First-principles data

When polar orthorhombic Hf0.5Zr0.5O2 (space group Pca2_1) with 3.12% of the cations replaced by Sc and 1.56% of the anions replaced by F (stress-free, one quasi-random Zr16Hf15ScO63F cell) is calculated with r²SCAN (remark: not checked against measurements), the cell length a is 5.265 Å, the b-axis lattice parameter is 5.050 Å and the c-axis lattice parameter is 5.081 Å.
We ran r2SCAN with a full core hole on an O atom (of a hydroxyl; neighbours Zn at 1.97 Å (which has 4 O), Zn at 2.07 Å (4 O), In at 2.27 Å (5 O); H at 0.969 Å; 0.97 Å from the defect) at interstitial H (charge +1; as a hydroxyl; nearest metals Zn at 2.4 Å, Zn at 2.5 Å, Zn at 2.7 Å, In at 2.8 Å and Zn at 3.0 Å) in amorphous In-Zn oxide (In:Zn = 1:3) (1 eV broadening, energy scale calibrated to ZnO's measured peak) (remark: not checked against measurements; a learned potential made the glass) and found that its O K-edge σ_abs at peak 1 of 3 is 1.38 Mb, its oxygen K-edge photoabsorption cross section at peak 2 of 3 is 1.00 Mb and its maximum cross-section of the 3rd of 3 peaks in the O K-edge absorption spectrum is 0.50 Mb.
When the band of the Hf-P stretch of P bonded to Hf and three In (mixed with the symmetric Hf-Cl stretch of Cl bonded to Hf and In; motion of the slab's own bonds; one mode per cell) at the reacting site after the step HfCl4 → HfCl3* + Cl* on bare InP(110) (1.5 nm² cell) is calculated with GGA-PBEsol (remark: not checked against measurements; the product may have lower forms), the surface-normal component of the infrared intensity per cell is 2.9 km/mol.
When an In atom (bonded to 6 O; to 5 O without the defect; 2.54 Å from the defect) at interstitial H (charge -1; as a hydroxyl; nearest metals Zn at 2.1 Å, Zn at 2.3 Å, Zn at 2.4 Å, In at 2.5 Å and In at 2.7 Å) in non-crystalline In–Ga–Zn oxide with [In]:[Ga]:[Zn] = 2:1:3 is calculated with LAK on r2SCAN geometries (remark: such values missed their lab check, which had only other elements; a learned potential made the glass; the structure isn't a minimum in HSE06; metals trap two of the electrons, and in HSE06 such forms are almost never as stable as charge +1; includes a lasting rearrangement of the glass), the indium-115 quadrupolar coupling C_Q is 229 MHz.